T-phase BiFeO3, +1.2% uniaxial strain along [110] by HSE06 hybrid DFT -> theoretical band gap 2.92 eV
Cr2B3 in Cmcm, +1% uniaxial strain along [010], other dimensions held by DFT (PBEsol) -> theoretical band gap 0.00 eV